Calculated properties

Crystal & Space group & System & Method & Remark & Result \\
\hline
YMoB$_4$ & Pbam & $\mathrm{Vac_{B}}$, site 4h at 0.21 0.81 0.5 & DD-RSH-CAM & - & donor level (+/0) above E$_v$ 0.14 eV; donor level (+/0) below E$_c$ 0.25 eV \\
HfCoZn$_2$ & Pmmn & - & r2SCAN with spin–orbit coupling & - & magnetocrystalline anisotropy energy per unit volume 0.67 MJ/m³; magnetic anisotropy energy (MAE) 0.24 meV per magnetic atom \\
zinc-blende ZnO & - & $\mathrm{Cl_{O}}$, in the growth that favours it most & r2SCAN with HSE06 band edges & further charges may be stable & defect formation energy of the 0 charge state for E$_F$ at the valence band edge 0.79 eV \\
Na$_2$Ir(OH)$_6$ & P-1 & 193Ir Mössbauer resonance & r2SCAN+rVV10 & - & iridium quadrupole splitting Δ -5.49 mm/s; electric field gradient V$_{zz}$ at Ir -33.4 ×10²¹ V/m²; (V$_{xx}$ − V$_{yy}$)/V$_{zz}$ at the Ir site 0.63 \\